First-principles data

strontium copper zinc antimonide (Sr₂CuZn₂Sb₃) (P6₃/mmc, hexagonal), Hg substitutional on Cu, 1/6 substitution by r2SCAN meta-GGA → calculated energy gap between occupied and unoccupied states 0.000 eV
TaVCrC2 (R3m), (11-20) surface, 7.4 Å film by r2SCAN meta-GGA (remark: doubtful) → calculated electronic band gap 0.00 eV
SnGe₃Si₉C (Cm, monoclinic) by HSE06 hybrid DFT → formation enthalpy 0.17 eV per atom
potassium iridium oxide (K₂IrO₄) (C2/m, monoclinic), (001) face, 5.8 Å slab by DFT (PBEsol) → net magnetic moment μ 0.14 μB/atom